{"formula": "first intermediate in the aqueous cleavage of the Si-O bond of SiF3-OH by H3PO4 with H3O⁺", "case": "3 further explicit waters, etchant at 1 mol/L, its parts already together, associative path; at this point: adduct", "xc": "B3LYP-D4/C-PCM", "d(Si–O) for the bond to the leaving group [angstrom]": 1.667}
{"formula": "the transition state in the aqueous cleavage of the Si-O bond of Si(CH3)(OH)2-OSiH3 (a cluster model of a low-k organosilicate) by water", "case": "1 further explicit water, in pure water, direct path with no adduct; at this point: Si-O forms, Si-O breaks and 2 H transfers", "xc": "B3LYP-D4/C-PCM", "d(Si–O) for the bond to the leaving group [angstrom]": 1.858, "imaginary frequency magnitude [cm⁻¹]": 438, "length of the partially formed Si-O bond [angstrom]": 1.746, "forming bond–leaving group bond angle [degrees]": 85}
{"formula": "the third transition state in the aqueous cleavage of the Si-O bond of Si(CH3)(OH)2-OSiH3 (a cluster model of a low-k organosilicate) by HF", "case": "2 further explicit waters, etchant at 1 mol/L, associative path; at this point: Si-O breaks", "xc": "B3LYP-D4/C-PCM", "d(Si–O) for the bond to the leaving group [angstrom]": 2.261, "imaginary frequency magnitude [cm⁻¹]": 120}
{"formula": "the first intermediate in the aqueous oxidation of the Si-Si bond of SiF3-SiH3 (a cluster model of silicon) by HO2⁻", "case": "3 further explicit waters, etchant at 1 mol/L, multistep oxidation; at this point: adduct", "xc": "B3LYP-D4/C-PCM", "length of the new Si-O bond [angstrom]": 1.674, "angle between the newly bound group and the leaving group at the reaction center [degrees]": 122}
{"formula": "the first transition state in the aqueous cleavage of the Si-O bond of SiF3-OTi(OH)3 (a cluster model of a silicate of Ti) by HF with H3O⁺", "case": "3 further explicit waters, etchant at 1 mol/L, its parts already together, associative path; at this point: Si-F forms and 2 H transfers", "xc": "B3LYP-D4/C-PCM", "d(Si–O) for the bond to the leaving group [angstrom]": 1.596, "imaginary frequency magnitude [cm⁻¹]": 279, "length of the partially formed Si-F bond [angstrom]": 2.217, "forming bond–leaving group bond angle [degrees]": 84}
{"formula": "the second transition state in the aqueous cleavage of the Si-O bond of Si(OH)2-O in the ring Si(OH)2O(SiH2O) (a cluster model of strained SiO2) by HF with H3PO4", "case": "3 further explicit waters, etchant at 1 mol/L, its parts already together, associative path; at this point: Si-O breaks and H transfer", "xc": "B3LYP-D4/C-PCM", "d(Si–O) for the bond to the leaving group [angstrom]": 1.987, "imaginary frequency magnitude [cm⁻¹]": 403}
{"formula": "the first transition state in the aqueous cleavage of the Si-O bond of Si(OSiH3)2(CH3)-OSiH3 (a cluster model of a low-k organosilicate) by HF with H3O⁺", "case": "3 further explicit waters, etchant at 1 mol/L, its parts already together, associative path; at this point: Si-F forms and 2 H transfers", "xc": "B3LYP-D4/C-PCM", "d(Si–O) for the bond to the leaving group [angstrom]": 1.756, "imaginary frequency magnitude [cm⁻¹]": 158, "length of the partially formed Si-F bond [angstrom]": 2.057, "forming bond–leaving group bond angle [degrees]": 176}
{"formula": "third intermediate in the aqueous cleavage of the Si-O bond of Si(CF3)(OH)2-OSiH3 (a cluster model of a low-k film or a silane's monolayer) by water", "case": "3 further explicit waters, in pure water, associative path; at this point: adduct", "xc": "B3LYP-D4/C-PCM", "d(Si–O) for the bond to the leaving group [angstrom]": 1.929}
{"formula": "reactant complex of the gas-phase ligand exchange Ni(acac)2 + SiCl4 → Ni(acac)Cl + SiCl3OC(CH3)(CHC(CH3)(O))", "case": "triplet; acac: acetylacetonate", "xc": "ωB97X-D3(BJ)", "r(Si–O) for the bond made in the reaction [angstrom]": 3.28, "Si-O Mayer bond order (bond formed by the reaction)": 0.00}
{"formula": "first transition state in the aqueous cleavage of the Si-O bond of Si(OH)3-OAs(OH)2 (a cluster model of arsenic-doped oxide) by HF with HCl", "case": "3 further explicit waters, etchant at 1 mol/L, its parts already together, associative path; at this point: Si-F forms and H transfer", "xc": "B3LYP-D4/C-PCM", "d(Si–O) for the bond to the leaving group [angstrom]": 1.625, "imaginary frequency magnitude [cm⁻¹]": 237, "length of the partially formed Si-F bond [angstrom]": 2.274, "forming bond–leaving group bond angle [degrees]": 83}
{"formula": "the second transition state in the aqueous cleavage of the Si-O bond of SiF3-OSiH3 (a cluster model of SiO2) by H3PO4", "case": "4 further explicit waters, etchant at 1 mol/L, associative path; at this point: Si-O forms", "xc": "B3LYP-D4/C-PCM", "d(Si–O) for the bond to the leaving group [angstrom]": 1.686, "imaginary frequency magnitude [cm⁻¹]": 56, "length of the partially formed Si-O bond [angstrom]": 2.914, "forming bond–leaving group bond angle [degrees]": 76}
{"formula": "gas-phase reaction SiHCl2OH + H2O → SiHCl(OH)2 + HCl", "xc": "ωB97X-D3(BJ)", "d(Si–O) of the new bond in the first product [angstrom]": 1.63, "Mayer's bond order for the new silicon-oxygen bond in the first-listed product": 1.24, "partial atomic charge (Hirshfeld) on Si in product 1 [e]": 0.47, "d(H–Cl) of the new bond in the second product [angstrom]": 1.28, "Mayer bond order of the new H-Cl bond in the second product": 0.99}
{"formula": "the first transition state in the aqueous cleavage of the Si-O bond of Si(OSiH3)(OH)F-OSiH3 (a cluster model of SiO2) by H3PO4 with H3O⁺", "case": "3 further explicit waters, etchant at 1 mol/L, its parts already together, associative path; at this point: Si-O forms", "xc": "B3LYP-D4/C-PCM", "d(Si–O) for the bond to the leaving group [angstrom]": 1.640, "imaginary frequency magnitude [cm⁻¹]": 95, "length of the partially formed Si-O bond [angstrom]": 2.199, "forming bond–leaving group bond angle [degrees]": 84}
{"formula": "first intermediate species in the mechanism by which HF2⁻ splits the Si–O linkage of Si(OSiH3)(OH)2–OSiH3 (a molecular cluster model of SiO2) in water", "case": "6 further explicit waters, etchant at 1 mol/L, associative path; at this point: adduct", "xc": "B3LYP-D4/C-PCM", "d(Si–O) for the bond to the leaving group [angstrom]": 1.720, "length of the new Si-F bond [angstrom]": 1.820, "angle between the newly bound group and the leaving group at the reaction center [degrees]": 178}
{"formula": "second transition state in the aqueous cleavage of the Si-O bond of Si(OSiH3)(CH3)2-OSiH3 (a cluster model of a low-k organosilicate) by H3PO4 with H3O⁺", "case": "3 further explicit waters, etchant at 1 mol/L, its parts already together, associative path; at this point: Si-O breaks and H transfer", "xc": "B3LYP-D4/C-PCM", "d(Si–O) for the bond to the leaving group [angstrom]": 2.230, "imaginary frequency magnitude [cm⁻¹]": 43}
{"formula": "first intermediate in the aqueous cleavage of the Si-O bond of Si(OH)3-OB(OH)2 (a cluster model of borosilicate glass) by HF with H3PO4", "case": "3 further explicit waters, etchant at 1 mol/L, its parts already together, associative path; at this point: adduct", "xc": "B3LYP-D4/C-PCM", "d(Si–O) for the bond to the leaving group [angstrom]": 1.650, "length of the new Si-F bond [angstrom]": 1.696, "angle between the newly bound group and the leaving group at the reaction center [degrees]": 95}
{"formula": "the second transition state in the aqueous cleavage of the Si-O bond of Si(GeH3)3-OH (a cluster model of SiGe) by HF", "case": "3 further explicit waters, etchant at 1 mol/L, associative path; at this point: Si-O breaks and 2 H transfers", "xc": "B3LYP-D4/C-PCM", "d(Si–O) for the bond to the leaving group [angstrom]": 1.890, "imaginary frequency magnitude [cm⁻¹]": 414}
{"formula": "first transition state in the aqueous cleavage of the Si-O bond of Si(OH)2-O in the ring Si(OH)2O(SiH2O)4 (a cluster model of SiO2) by H2PO4⁻", "case": "3 further explicit waters, etchant at 1 mol/L, associative path; at this point: Si-O forms", "xc": "B3LYP-D4/C-PCM", "d(Si–O) for the bond to the leaving group [angstrom]": 1.647, "imaginary frequency magnitude [cm⁻¹]": 114, "length of the partially formed Si-O bond [angstrom]": 2.295, "forming bond–leaving group bond angle [degrees]": 81}
{"formula": "2nd TS of Si-O scission in SiO2 wet etching (etchant H3PO4, water solvent, cluster model Si(OH)2F-OSi(OH)3)", "case": "2 further explicit waters, etchant at 1 mol/L, associative path; at this point: Si-O breaks and H transfer", "xc": "B3LYP-D4/C-PCM", "d(Si–O) for the bond to the leaving group [angstrom]": 1.908, "imaginary frequency magnitude [cm⁻¹]": 600}
{"formula": "first transition state in the aqueous cleavage of the Si-O bond of Si(OH)3-OPO(OH)2 (a cluster model of phosphosilicate glass) by H2F3⁻", "case": "3 further explicit waters, etchant at 1 mol/L, associative path; at this point: Si-F forms and 4 H transfers", "xc": "B3LYP-D4/C-PCM", "d(Si–O) for the bond to the leaving group [angstrom]": 1.668, "imaginary frequency magnitude [cm⁻¹]": 198, "length of the partially formed Si-F bond [angstrom]": 2.141, "forming bond–leaving group bond angle [degrees]": 84}
{"formula": "the second intermediate in the aqueous cleavage of the Si-O bond of Si(OH)2F-OSiH3 (a cluster model of SiO2) by water", "case": "6 further explicit waters, in pure water, associative path; at this point: adduct", "xc": "B3LYP-D4/C-PCM", "d(Si–O) for the bond to the leaving group [angstrom]": 1.777}
{"formula": "third intermediate in the aqueous cleavage of the Si-O bond of SiF3-OTi(OH)3 (a cluster model of a silicate of Ti) by F⁻", "case": "3 further explicit waters, etchant at 1 mol/L, associative path; at this point: adduct", "xc": "B3LYP-D4/C-PCM", "d(Si–O) for the bond to the leaving group [angstrom]": 1.787}
{"formula": "solute Si(CH2CH2CF3)(CH3)2-OSiH3 in liquid H2O", "case": "before any attack on the bond shown by the dash", "xc": "B3LYP-D4/C-PCM", "d(Si–O) for the bond to the leaving group [angstrom]": 1.668}
{"formula": "second transition state in the aqueous cleavage of the Si-O bond of Si(OH)2-O in the ring Si(OH)2O(SiH2O) (a cluster model of strained SiO2) by two HF", "case": "3 further explicit waters, etchant at 1 mol/L, its parts already together, associative path; at this point: Si-O breaks and 3 H transfers", "xc": "B3LYP-D4/C-PCM", "d(Si–O) for the bond to the leaving group [angstrom]": 1.968, "imaginary frequency magnitude [cm⁻¹]": 541}